Calculated properties

At the hybrid DFT (HSE06) level, a Na dopant on a Ge site (NaGe) in Ge2N2O (Cm) (1/12 substitution) shows a calculated widest gap in the density of states around EF of 1.428 eV, a calculated highest occupied to lowest unoccupied eigenvalue gap of 1.383 eV, a total spin moment ms of the cell of 3 μ_B and a maximum spin magnetic moment on a single atom of 0.708 μ_B.

According to rev-vdW-DF2, a two-dimensional crystal of NbSe8Zr3 (R-3m) (2-layer) has a workfunction of 5.36 eV.

According to WC, the (100) surface of Pt2NiZn (I4/mmm) (9.7 Å film) has an average DOS within approximately ±0.2 eV of the Fermi level of 0.949 states/eV per atom, a spin polarization near the Fermi level of -56.17 % and a maximum spin magnetic moment on a single atom of 0.744 μ_B.

According to DFT (LDA), the CGe2Mo2Y2 (100) surface (C2/m) (slab thickness = 9.2 Å) has an average DOS within approximately ±0.2 eV of the Fermi level of 0.603 states/eV per atom.

According to PET-OMAD-S (machine-learned potential), a neutral Pt vacancy defect (VPt) in PdPtSi2 (P21/m) (32-atom cell, μi = μi(pure element)) has an E_form of 2.33 eV.

At the PET-OMAD-S (machine-learned potential) level, Al substituting for Ga in MgPd2Ga (P63/mmc) (1 in 8) shows a substitutional energy of -0.23 eV.

At the r2SCAN+D3(BJ) level, neutral antisite Ga on the As sublattice (GaAs) (site 3 of 4) in As4Ga5InP2 (Pmm2) (24-atom cell, μi = μi(pure element)) (remark: doubtful: it includes the strain energy of another functional's geometry) shows an E_form of 1.87 eV.

At the DFT (r2SCAN) level, a Pt dopant on an Ag site (PtAg) in AgAu5 (P4/mmm) (1/4 substitution) shows an average DOS within approximately ±0.4 eV of the Fermi level of 0.282 states/eV per atom.

At the hybrid DFT (HSE06) level, a Co dopant on a Si site (CoSi) (site 3 of 4) in GeSi (R3) (1/24 substitution) shows a calculated widest gap in the density of states around EF of 0.205 eV, a calculated highest occupied to lowest unoccupied eigenvalue gap of 0.063 eV, a total spin moment ms of the cell of 1 μ_B and a maximum spin magnetic moment on a single atom of 1.780 μ_B. In experiments on Si0.5Ge0.5 (alloy, amorphous), the optical gap is 1.43 eV (film, hydrogenated a-Si,Ge:H, about 50 at.% Ge, magnetron sputtered, Tauc plot).

At the DFT (r2SCAN) level, neutral interstitial Br (Br_i) in BrClRbTl (P4/mmm) (32-atom host supercell) shows a largest host-atom relaxation distance of 1.161 Å.

At the DFT-PBEsol level, Ge2N3P (P21) shows a hole effective mass (harmonic mean over directions) of 0.525 m₀.

At the DFT (r2SCAN) level, a neutral Ir vacancy defect (VIr) in BaGe6Ir4 (I-42m) (33-atom host supercell) shows an average DOS within approximately ±0.4 eV of the Fermi level of 0.280 states/eV per atom.

At the DFT (r2SCAN) level, a Cr dopant on a Rh site (CrRh) in Rh3W (P63/mmc) (1/18 substitution) shows a substitutional energy of 0.73 eV.

According to DFT-PBEsol, a (110) film of Fe4Ge (about 9 Å thick, with Co for the outermost Fe) has an average DOS within approximately ±0.2 eV of the Fermi level of 0.960 states/eV per atom, a spin polarization near the Fermi level of -37.22 % and a maximum spin magnetic moment on a single atom of 2.552 μ_B.

According to mBEEF, the In2MoO8Te (010) surface (Cmmm) (slab thickness = 3.5 Å) (remark: doubtful: it includes the strain energy of another functional's geometry) has a surface energy γ of 0.69 J m-2.

According to DFT-PBEsol, sodium manganese trichloride (NaMnCl3) (R-3) has a magnetic moment per atom of 1.00 μ_B/atom.